DFT results

[r2SCAN meta-GGA] LuFeBC (Pm): ΔEf = -0.31 eV per atom
[r2SCAN meta-GGA] Mn2AlGe (P4/mmm): ΔEf = -0.16 eV per atom
[r²SCAN+rVV10] Rb2KI2 (P4/nmm), (001) surface: work function = 1.78 eV
[r2SCAN meta-GGA] TaV3Ru4 (Im-3m): G-modulus = 85 GPa, modulus of elasticity = 229 GPa
[r2SCAN meta-GGA] FeIr (I41/amd): ρ = 15.57 g/cm^3, energy relative to competing phases = 104 meV atom⁻¹, crystal binding energy relative to isolated atoms = 5.99 eV per atom, N(EF) = 0.69 per eV per atom
[r²SCAN+rVV10] V2MoSe6 (P63/mmc): volume = 20.6 Å3/atom
[r2SCAN meta-GGA] B2S3 (Cm), (20-1) surface: surface energy per unit area = 0.03 J/m^2
[r²SCAN+rVV10] La2Yb2Te5 (Pmc21) (remark: the magnetic order is undecided): total magnetic moment per atom = 0.00 μB/atom
[r²SCAN+rVV10] RbBC8 (P-62m): volume = 13.9 Å3/atom
[r²SCAN+rVV10] Mg5CBi2 (Pnma): ρ = 5.39 g/cm^3, energy relative to competing phases = 54 meV atom⁻¹, crystal binding energy relative to isolated atoms = 2.88 eV per atom, N(EF) = 0.01 per eV per atom
[r²SCAN+U] La2Cu2O5 (P2/c): ΔEf = -2.40 eV per atom
[HSE06 hybrid DFT] SiB5C (C2/m): computed direct gap Eg^dir = 3.51 eV
[r2SCAN meta-GGA] ReFe4 (I4/mmm): G-modulus = 104 GPa, modulus of elasticity = 268 GPa
[r²SCAN+U] FeF4 (I41/amd): bulk elastic modulus = 63 GPa
[r²SCAN+rVV10] NbFe2 (P6222), (0001) surface: surface energy per unit area = 2.39 J/m^2
[r2SCAN meta-GGA] PdGaAl (R-3m): volume = 17.1 Å3/atom
[r2SCAN meta-GGA] LiPd6In2B (Fm-3m): volume = 15.3 Å3/atom
[r²SCAN+rVV10] ScTaO3S (Cm): ρ = 6.33 g/cm^3, energy relative to competing phases = 76 meV atom⁻¹, crystal binding energy relative to isolated atoms = 6.99 eV per atom
[r2SCAN meta-GGA] alpha-LaC2: ρ = 5.27 g/cm^3, energy relative to competing phases = -14 meV atom⁻¹, crystal binding energy relative to isolated atoms = 6.71 eV per atom, N(EF) = 0.33 per eV per atom; vs experiment: density 5.29 g/cm³ (tetragonal, 298 K)
[r2SCAN meta-GGA] Ca3Sc (P-3): volume = 38.3 Å3/atom
[r2SCAN meta-GGA] Ta7C (P63/mmc): ΔEf = 0.01 eV per atom
[r2SCAN meta-GGA] ScTa3N6 (Ibca): ρ = 9.49 g/cm^3, energy relative to competing phases = 19 meV atom⁻¹, crystal binding energy relative to isolated atoms = 7.10 eV per atom
[r2SCAN meta-GGA] Cu3SiO5 (Pc): ρ = 4.69 g/cm^3, energy relative to competing phases = 33 meV atom⁻¹, crystal binding energy relative to isolated atoms = 4.88 eV per atom
[r²SCAN+U] NiO2 (Pa-3): ρ = 5.54 g/cm^3
[r2SCAN meta-GGA] Ba2NiSbO6 (R-3m): bulk elastic modulus = 110 GPa
[r2SCAN meta-GGA] Ti2RuSi (Pmmn): total magnetic moment per atom = 0.00 μB/atom
[r²SCAN+rVV10] BrF5 (Pnma): volume = 14.2 Å3/atom
[HSE06 hybrid DFT] Bi6FeNb3O18 (P1): volume = 13.8 Å3/atom
[PBEsol+DMFT at 600 K with U = 6.5 eV and a fixed double counting] Ni9Ge (P4/mmm), u: 6.5, double counting: fixed, bands: pbesol, kelvin: 600: relative DMFT spectral weight of the magnetic ions at the poorer gap edge (taken as 0 for no gap or a gap set by a wide band) = 0.00 %
[r2SCAN meta-GGA] Pd3Sb (I4/mmm): ΔEf = -0.37 eV per atom
[r²SCAN+rVV10] MgSnO (P3m1): total magnetic moment per atom = 0.00 μB/atom
[r2SCAN meta-GGA] L21 Rh2MnSi, (210) surface: surface energy per unit area = 1.98 J/m^2